DFT results

With PET-MAD-S 1.6 (machine-learned potential), we obtain for a substitutional vanadium atom in Ta [Im-3m] (substitution level 1/32) a ΔE_sub of 0.04 eV.